Computed values

Formula, Space group, Functional, Real part of the dielectric constant at a wavelength of 633 nm, ε2 at 633 nm
AgAuSn4, I-4m2, r²SCAN, -35, 21